[rev-vdW-DF2//r2SCAN+rVV10] Si(110), with one H on each top Si atom, etch step (*Si)(*SiH)2SiH + H2O(g) → (*Si)(*SiH)SiH(OH) + *SiH2 (H2O breaking the Si-Si chain bond), 1.25 nm² cell (remark: r2SCAN+rVV10 missed its lab check on barriers): activation barrier relative to the adsorbed reactants = 1.76 eV, ETS (relative to separated reactants) = 1.63 eV, reverse barrier height = 1.37 eV, effective activation energy Ea,eff (greatest rise from any state to any later state) = 1.76 eV
[r2SCAN+rVV10] bare RuAl(110), Mo atom (in Cl4Mo; bonded to 4 Cl, and to 2 Ru and Al of the surface) of reacted MoCl5 (split into Cl4Mo (on Al and Ru) and Cl (on Al and Ru)), coverage 1.00 per nm² (remark: other products may be lower): shortest Mo–Cl bond = 2.41 Å, length of the longest molybdenum–chlorine bond = 2.53 Å, shortest Mo–Ru bond length to the surface = 2.21 Å, largest Mo(adsorbate)–Ru(surface) bond distance = 3.15 Å, adsorbate–surface Mo–Al bond length = 3.13 Å, z − z(top heavy atom of the adsorbate-free surface) = 2.0 Å
[ωB97M-V//r2SCAN+rVV10] TaCl5 adsorption on Ge(100)-2×1 with a single H on each atom of every dimer, molecularly adsorbed at 0.78 per nm² (remark: not checked against measurements): adsorbate binding energy Eb (more negative = stronger binding) = -0.91 eV
[DFT-r2SCAN] Ga2O3 (amorphous), Ga atom (neighbours O at 1.80, 1.86 and 1.89 Å; nearest metal Ga at 2.95 Å; 1.78 Å from the defect) with the most spin in its sphere at an O vacancy (charge +1; the missing O was bonded to 3 Ga; nearest metals Ga at 1.8 Å, Ga at 1.8 Å, Ga at 2.8 Å, Ga at 3.1 Å and Ga at 3.6 Å) (remark: a learned potential made the glass; this form is never the stable one in HSE06): s-orbital spin population in the atom's PAW sphere = 0.096 electrons, np↑ − np↓ within the atomic PAW sphere = 0.104 electrons, net spin of d character in the atom's projector augmented-wave sphere = 0.006 electrons